Computed values

neutral Sr atom interacting with a neutral Tl atom in vacuum, lowest electronic state found, classical scattering by the repulsive part of the potential, by centre-of-mass energy by scalar-relativistic LDA (remark: not checked against measurements) => cross section for momentum transfer at an energy of 100 eV 5.58 Å², cross section for momentum transfer at an energy of 300 eV 3.52 Å², cross section for momentum transfer at an energy of 1000 eV 2.01 Å², cross section for momentum transfer at an energy of 3000 eV 1.10 Å²
neutral K atom interacting with a neutral Br atom in vacuum, lowest electronic state found, classical scattering by the repulsive part of the potential, by centre-of-mass energy by scalar-relativistic PBE0 (remark: not checked against measurements) => cross section for momentum transfer at an energy of 100 eV 4.23 Å², cross section for momentum transfer at an energy of 300 eV 2.44 Å², cross section for momentum transfer at an energy of 1000 eV 1.17 Å², cross section for momentum transfer at an energy of 3000 eV 0.565 Å²
neutral He atom interacting with a neutral Y atom in vacuum, lowest electronic state found, classical scattering by the repulsive part of the potential, by centre-of-mass energy by scalar-relativistic r2SCAN (remark: not checked against measurements) => cross section for momentum transfer at an energy of 100 eV 1.68 Å², cross section for momentum transfer at an energy of 300 eV 0.813 Å², cross section for momentum transfer at an energy of 1000 eV 0.307 Å², cross section for momentum transfer at an energy of 3000 eV 0.105 Å²
neutral As atom interacting with a neutral Lu atom in vacuum, lowest electronic state found, classical scattering by the repulsive part of the potential, by centre-of-mass energy by scalar-relativistic Hartree-Fock (remark: not checked against measurements) => cross section for momentum transfer at an energy of 100 eV 4.73 Å², cross section for momentum transfer at an energy of 300 eV 2.98 Å², cross section for momentum transfer at an energy of 1000 eV 1.67 Å², cross section for momentum transfer at an energy of 3000 eV 0.936 Å²